Simulation summary

Crystal & System & Functional & Remark & Contact hyperfine coupling to the Zn-67 nucleus [MHz] & ⁶⁷Zn hyperfine tensor eigenvalue closest to zero [MHz] & Principal ⁶⁷Zn HFCC (middle in magnitude) [MHz] & Largest-magnitude principal value of the ⁶⁷Zn hyperfine tensor [MHz] \\
\hline
amorphous InGaZnO$_{4}$ quenched at 3 K/ps & Zn atom (neighbours O at 1.94, 1.94, 1.99 and 2.05 Å; H at 2.13 Å; nearest metal Zn at 2.81 Å; 2.13 Å from the defect) at interstitial H (charge 0; as H on metal; nearest metals Zn at 1.8 Å, Zn at 2.1 Å, In at 2.6 Å, Zn at 2.8 Å and In at 3.1 Å) & LAK on r²SCAN geometries & a learned potential made the glass; the structure isn't a minimum in HSE06; the isotropic part lacks core polarization; this form is never the stable one in HSE06 & -24.9 & -20.8 & -25.7 & -28.2 \\